According to collision-limit rate theory on ωB97M-V//ωB97X-D3(BJ), Zr(NH2)2Cl2 + NH3 → Zr(NH2)3Cl + HCl (gas-phase protonolysis) (remark: this method missed its lab check on rates; no saddle was found, and the real rate may be far lower) has an upper bound on log10(k∞/cm³ molecule⁻¹ s⁻¹) at 100 °C of -22.7, an upper bound on log10(k∞/cm³ molecule⁻¹ s⁻¹) at 200 °C of -19.9, an upper bound on log10(k∞/cm³ molecule⁻¹ s⁻¹) at 300 °C of -18.0 and an upper bound on log10(k∞/cm³ molecule⁻¹ s⁻¹) at 400 °C of -16.6.
At the collision-limit rate theory on ωB97M-V//ωB97X-D3(BJ) level, Ga(CH3O)2F + CH3OH → Ga(CH3O)3 + HF (gas-phase protonolysis) (remark: this method missed its lab check on rates; no saddle was found, and the real rate may be far lower) shows an upper bound on log10(k∞/cm³ molecule⁻¹ s⁻¹) at 100 °C of -14.3, an upper bound on log10(k∞/cm³ molecule⁻¹ s⁻¹) at 200 °C of -13.4, an upper bound on log10(k∞/cm³ molecule⁻¹ s⁻¹) at 300 °C of -12.8 and an upper bound on log10(k∞/cm³ molecule⁻¹ s⁻¹) at 400 °C of -12.4.
According to collision theory for hard spheres 5 Å across, the gas-phase oxidative addition of GeH4 to PtCl2(CO) to form PtH(GeH3)Cl2(CO) (remark: not checked against measurements; no saddle was found, and the real rate may be far lower; part of the path wasn't followed, so the barrier may be higher; one step's saddle wasn't found in DFT; may be far slower at low pressure) has an upper bound on log10(k∞/cm³ molecule⁻¹ s⁻¹) at 100 °C of -9.5, an upper bound on log10(k∞/cm³ molecule⁻¹ s⁻¹) at 200 °C of -9.5, an upper bound on log10(k∞/cm³ molecule⁻¹ s⁻¹) at 300 °C of -9.5 and an upper bound on log10(k∞/cm³ molecule⁻¹ s⁻¹) at 400 °C of -9.4.
According to collision theory for hard spheres 5 Å across, the gas-phase oxidative addition of GeH4 to Ru(C6H6) to form RuH(C6H6)(GeH3) (remark: not checked against measurements; no saddle was found, and the real rate may be far lower; one step's saddle wasn't found in DFT; needs a change of spin, so may be far slower; may be far slower at low pressure) has a base-10 logarithm of an upper bound to the triplet-path bimolecular rate constant in cm³ molecule⁻¹ s⁻¹ at 100 °C in the high-pressure limit of -9.5, a base-10 logarithm of an upper bound to the triplet-path bimolecular rate constant in cm³ molecule⁻¹ s⁻¹ at 200 °C in the high-pressure limit of -9.5, a base-10 logarithm of an upper bound to the triplet-path bimolecular rate constant in cm³ molecule⁻¹ s⁻¹ at 300 °C in the high-pressure limit of -9.4 and a base-10 logarithm of an upper bound to the triplet-path bimolecular rate constant in cm³ molecule⁻¹ s⁻¹ at 400 °C in the high-pressure limit of -9.4.